## Hf$_{4}$N$_{5}$ (I4/m)
r²SCAN results
dip position in the reflection spectrum: 720 nm
reflectivity at the dip: 9 %

## Mg6ZrBi (Amm2)
r²SCAN results
dip position in the reflection spectrum: 560 nm
reflectivity at the dip: 61 %

## Ni$_{2}$InSi (P6$_{3}$/mmc)
r²SCAN results
dip position in the reflection spectrum: 460 nm
reflectivity at the dip: 36 %

## TaBS (P-3m1)
r²SCAN+rVV10 results
dip position in the reflection spectrum: 500 nm
reflectivity at the dip: 35 %

## Zr5Rh4Pd (P4/mmm)
r²SCAN results
dip position in the reflection spectrum: 490 nm
reflectivity at the dip: 30 %

## La$_{2}$Pd$_{4}$InGa (P-3m1)
r²SCAN results
dip position in the reflection spectrum: 530 nm
reflectivity at the dip: 35 %

## Ni3Ga2Al (P-3m1)
r²SCAN results
dip position in the reflection spectrum: 610 nm
reflectivity at the dip: 32 %

## NbIr2Zn (I4/mmm)
r²SCAN results
dip position in the reflection spectrum: 500 nm
reflectivity at the dip: 52 %